Simulation summary

## Cd(0001) on HfO2(100) (polar orthorhombic hafnia structure)
r2SCAN+rVV10 results
spacing: 2.59 Å

## rock salt-type MgO(110) with a K(110) overlayer
r2SCAN+rVV10 results
spacing: 2.35 Å

## Au(001) on ZrO2(110) (polar orthorhombic hafnia structure)
r2SCAN+rVV10 results
spacing: 2.32 Å

## orthorhombic perovskite-type LaInO<sub>3</sub>(010) with a Be(0001) overlayer
r2SCAN+rVV10 results
remark: the interface didn't stay intact
spacing: 0.63 Å

## anti-rutile-type Ti<sub>2</sub>N(111) with a Rh(111) overlayer
r2SCAN+rVV10 results
spacing: 2.11 Å

## orthorhombic perovskite-type LaScO<sub>3</sub>(010) with a Ni(001) overlayer
r2SCAN+rVV10 results
spacing: 1.64 Å

## Si<sub>3</sub>N<sub>4</sub>(0001) (β-silicon nitride type) with a CuPd(110) overlayer
r2SCAN+rVV10 results
spacing: 1.45 Å

## fluorite-type ThO<sub>2</sub>(111) with a Zr(0001) overlayer
r2SCAN+rVV10 results
spacing: 1.27 Å

## andalusite-type Al<sub>2</sub>SiO<sub>5</sub>(101) with a Ni(111) overlayer
r2SCAN+rVV10 results
spacing: 1.60 Å

## Cu(111) on V2O5(001) (shcherbinaite structure)
r2SCAN+rVV10 results
spacing: 1.35 Å

## fluorite-type CaF<sub>2</sub>(111) with a Rh(001) overlayer
r2SCAN+rVV10 results
spacing: 2.39 Å

## wurtzite-type AlN(10−10) with a Fe(110) overlayer
r2SCAN+rVV10 results
spacing: 1.95 Å

## lithium niobate-type LiTaO<sub>3</sub>(11−20) with a Ti(0001) overlayer
r2SCAN+rVV10 results
spacing: 1.21 Å

## Al-terminated 211 MAX-type Ti<sub>2</sub>AlC(0001) with a Cu(111) overlayer
r2SCAN+rVV10 results
spacing: 2.08 Å

## Ag(001) on BiOCl(001) (matlockite structure)
r2SCAN+rVV10 results
spacing: 2.74 Å

## TiO<sub>2</sub>(001) (anatase type) with a Cu(111) overlayer
r2SCAN+rVV10 results
spacing: 1.49 Å

## β-YF3-type YF<sub>3</sub>(010) with a Mg(0001) overlayer
r2SCAN+rVV10 results
spacing: 2.21 Å

## ZrO<sub>2</sub>(101) (tetragonal zirconia type) with an Ag(111) overlayer
r2SCAN+rVV10 results
spacing: 2.47 Å

## zinc blende-type BP(110) with a Zn(0001) overlayer
r2SCAN+rVV10 results
spacing: 2.28 Å

## rock salt-type SrO(110) with an Ir(111) overlayer
r2SCAN+rVV10 results
spacing: 2.30 Å

## pseudobrookite-type Ta<sub>3</sub>N<sub>5</sub>(110) with an Ir(001) overlayer
r2SCAN+rVV10 results
spacing: 1.62 Å

## Rh(111) on Ni2Si(210) (Co2Si structure)
r2SCAN+rVV10 results
spacing: 1.76 Å

## spinel-type MgAl<sub>2</sub>O<sub>4</sub>(001) with a Ru(0001) overlayer
r2SCAN+rVV10 results
spacing: 2.36 Å

## Pb(001) on YF3(111) (β-YF3 structure)
r2SCAN+rVV10 results
spacing: 2.36 Å

## zircon-type HfSiO<sub>4</sub>(101) with a Zn(0001) overlayer
r2SCAN+rVV10 results
spacing: 2.41 Å

## Ga<sub>2</sub>O<sub>3</sub>(100) (β-gallia type) with a Cr(110) overlayer
r2SCAN+rVV10 results
spacing: 1.95 Å

## rock salt-type ZrC(110) with a W(110) overlayer
r2SCAN+rVV10 results
spacing: 1.65 Å

## Cu(001) on Ta3N5(011) (pseudobrookite structure)
r2SCAN+rVV10 results
spacing: 1.12 Å

## Sr(111) on Ga2O3(100) (β-gallia structure)
r2SCAN+rVV10 results
spacing: 1.23 Å

## TiO<sub>2</sub>(101) (anatase type) with a Cd(0001) overlayer
r2SCAN+rVV10 results
spacing: 2.56 Å

## Pt3Sn(111) on Ga2O3(010) (β-gallia structure)
r2SCAN+rVV10 results
spacing: 2.10 Å

## anti-rutile-type Ti<sub>2</sub>N(111) with a Pd(001) overlayer
r2SCAN+rVV10 results
spacing: 1.92 Å